DFT results

According to RPBE, Co3Ti3Ge2Si in #174 has a N(E) within ~0.2 eV of EF of 0.814 states/eV per atom.

At the PBE+D3(BJ) level, Sr2KAsBr2 in #187 shows a calculated bandgap of 0.82 eV.